First-principles data

r2SCAN+U shifted to the HSE06 gap predicts that Ca2CrF6 (P21/c) has a real part of the refractive index for E ∥ b at 589 nm of 1.41, a RI at 589 nm (close to the ab-plane normal) of 1.42 and a n (λ = 589 nm, E at 6° to a) of 1.43.
r2SCAN shifted to the HSE06 gap gives CsNS2O4F2 (P21/c) a real part of the refractive index for E ∥ b at 589 nm of 1.53, a RI at 589 nm (close to the ab-plane normal) of 1.54 and a n (λ = 589 nm, E at 6° to a) of 1.55.
r2SCAN shifted to the HSE06 gap predicts that GdTmCu2O4 (P-3m1) has an ordinary refractive index at 589 nm of 2.23 and a refractive index at 589 nm for light polarized along c of 2.05.
r2SCAN+U shifted to the HSE06 gap predicts that Rb2NaCrOF5 (Fmm2) has an index of refraction along a at a wavelength of 589 nm of 1.55, a real part of the refractive index for E ∥ b at 589 nm of 1.53 and a refractive index at 589 nm for light polarized along c of 1.72.
r2SCAN shifted to the HSE06 gap gives ZnPtO3 (R-3) an ordinary refractive index at 589 nm of 2.62 and a refractive index at 589 nm for light polarized along c of 2.51.
r2SCAN+rVV10 shifted to the HSE06 gap gives Rb2SeI2Cl4 (I4/m) an ordinary refractive index at 589 nm of 2.39 and a refractive index at 589 nm for light polarized along c of 3.74.
r2SCAN+rVV10 shifted to the HSE06 gap gives AgCSO3F3 (R-3) an ordinary refractive index at 589 nm of 1.61 and a refractive index at 589 nm for light polarized along c of 1.57.
r2SCAN shifted to the HSE06 gap + SOC predicts that PbS2O3 (Pbca) has an index of refraction along a at a wavelength of 589 nm of 2.24, a real part of the refractive index for E ∥ b at 589 nm of 2.27 and a refractive index at 589 nm for light polarized along c of 2.16.
r2SCAN shifted to the HSE06 gap gives Ca10(PO4)6S (P-3) an ordinary refractive index at 589 nm of 1.73 and a refractive index at 589 nm for light polarized along c of 1.74.
r2SCAN+rVV10 shifted to the HSE06 gap predicts that C30H24CdN4O8 (P-1) has a n(589 nm) at 52° from c of 1.56, a n(589 nm) at 51° from c of 1.94 and a refractive index for 589 nm light polarised at an angle of 43° to the b-axis of 2.15.
r2SCAN shifted to the HSE06 gap predicts that ABW-type LiZnPO4·H2O has an index of refraction along a at a wavelength of 589 nm of 1.55, a real part of the refractive index for E ∥ b at 589 nm of 1.56 and a refractive index at 589 nm for light polarized along c of 1.57.
r2SCAN shifted to the HSE06 gap gives Bi2ZnTiO6 (I4mm) an ordinary refractive index at 589 nm of 2.47 and a refractive index at 589 nm for light polarized along c of 2.33.
r2SCAN+rVV10 shifted to the HSE06 gap gives TlCaLaCl6 (P-31c) an ordinary refractive index at 589 nm of 1.76 and a refractive index at 589 nm for light polarized along c of 1.73.
r2SCAN+rVV10 shifted to the HSE06 gap predicts that LaBi3Se6 (P21/m) has a n(589 nm) at 42° from c of 4.23, a real part of the refractive index for E ∥ b at 589 nm of 4.25 and a n (λ = 589 nm, E at 23° to a) of 4.45.
r2SCAN+rVV10 shifted to the HSE06 gap predicts that CsAgHfS3 (P21/m) has a n (λ = 589 nm, E at 19° to a) of 2.42, a real part of the refractive index for E ∥ b at 589 nm of 2.69 and a n(589 nm) at 42° from c of 2.71.
r2SCAN+rVV10 shifted to the HSE06 gap predicts that C13H12N4O2 (P21/m) has a real part of the refractive index for E ∥ b at 589 nm of 1.54, a n (λ = 589 nm, E at 30° to a) of 1.97 and a n(589 nm) at 35° from c of 2.50.
r2SCAN+rVV10 shifted to the HSE06 gap predicts that C10H8N2O2 (Pc) has a n (λ = 589 nm, E at 29° to a) of 1.56, a real part of the refractive index for E ∥ b at 589 nm of 1.95 and a n(589 nm) at 17° from c of 2.16.
r2SCAN+rVV10 shifted to the HSE06 gap predicts that Sr6BiSb2As (P21/c) has a n (λ = 589 nm, E at 11° to a) of 3.46, a real part of the refractive index for E ∥ b at 589 nm of 3.56 and a n(589 nm) at 46° from c of 3.77.
r2SCAN shifted to the HSE06 gap predicts that HfSnO4 (I41/a) has an ordinary refractive index at 589 nm of 2.13 and a refractive index at 589 nm for light polarized along c of 2.05.
r2SCAN+U+rVV10 shifted to the HSE06 gap predicts that NaLi2VBr6 (R3) has an ordinary refractive index at 589 nm of 1.99 and a refractive index at 589 nm for light polarized along c of 2.01.
r2SCAN+rVV10 shifted to the HSE06 gap gives FrMg4Sb3 (P4/mmm) an ordinary refractive index at 589 nm of 3.35 and a refractive index at 589 nm for light polarized along c of 3.36.
r2SCAN+U+rVV10 shifted to the HSE06 gap gives NaTi2I6 (C2) a n(589 nm) at 31° from c of 2.25, a real part of the refractive index for E ∥ b at 589 nm of 2.26 and a n (λ = 589 nm, E at 31° to a) of 2.34.
r2SCAN+rVV10 shifted to the HSE06 gap gives C15H16INO (P-1) a n(589 nm) at 44° from c of 1.67, a refractive index for 589 nm light polarised at an angle of 36° to the b-axis of 1.99 and a n (λ = 589 nm, E at 30° to a) of 2.96.
r2SCAN+rVV10 shifted to the HSE06 gap gives PdSiS3 (C2/m) a n (λ = 589 nm, E at 7° to a) of 2.40, a RI at 589 nm (close to the ab-plane normal) of 2.99 and a real part of the refractive index for E ∥ b at 589 nm of 3.00.
r2SCAN+U shifted to the HSE06 gap predicts that BaMoF5 (C2/c) has a refractive index at 589 nm for light polarized along c of 1.51, a real part of the refractive index for E ∥ b at 589 nm of 1.52 and a refractive index at 589 nm normal to the bc plane of 1.54.
r2SCAN+rVV10 shifted to the HSE06 gap gives Rb3Bi2Br9 (P21/c) a n(589 nm) at 42° from c of 2.11, a n (λ = 589 nm, E at 41° to a) of 2.12 and a real part of the refractive index for E ∥ b at 589 nm of 2.13.
r2SCAN shifted to the HSE06 gap + SOC gives La3BiO4Br4 (Pmm2) an index of refraction along a at a wavelength of 589 nm of 2.26, a real part of the refractive index for E ∥ b at 589 nm of 2.25 and a refractive index at 589 nm for light polarized along c of 2.17.
r2SCAN+rVV10 shifted to the HSE06 gap predicts that Rb6MoP4 (P63mc) has an ordinary refractive index at 589 nm of 3.67 and a refractive index at 589 nm for light polarized along c of 3.33.
r2SCAN shifted to the HSE06 gap gives GaSnO(BO3) (Pnma) an index of refraction along a at a wavelength of 589 nm of 2.00, a real part of the refractive index for E ∥ b at 589 nm of 2.17 and a refractive index at 589 nm for light polarized along c of 2.03.
r2SCAN shifted to the HSE06 gap predicts that LiCmOSe (P4/nmm) has an ordinary refractive index at 589 nm of 2.50 and a refractive index at 589 nm for light polarized along c of 2.39.
r2SCAN+rVV10 shifted to the HSE06 gap gives Cs2P3 (Fddd) an index of refraction along a at a wavelength of 589 nm of 4.45, a real part of the refractive index for E ∥ b at 589 nm of 2.87 and a refractive index at 589 nm for light polarized along c of 2.34.
r2SCAN+rVV10 shifted to the HSE06 gap predicts that C20H16ClNO (P-1) has a refractive index for 589 nm light polarised at an angle of 23° to the b-axis of 1.72, a n (λ = 589 nm, E at 32° to a) of 2.00 and a n(589 nm) at 24° from c of 2.02.